Calculated properties

When the (v_O–Zr_Hf) defect complex in monoclinic HfO₂ (charge -1, spin 1/2, on the O site with 4 Hf at a mean 2.20 Å, about C1 symmetry, nucleus: Hf with 6 O at 2.02 to 2.28 Å, 3.28 Å from the atom with the most spin) is calculated with r²SCAN on HSE06 geometries (remark: hardly checked against measurements for such a metal; the orbital term is left out, and may be large; the isotropic part lacks core polarization), the ¹⁷⁷Hf isotropic hyperfine parameter a_iso is -9.01 MHz and the dipolar ¹⁷⁷Hf hyperfine coupling constant T (A∥ = a_iso + 2T) is -2.48 MHz.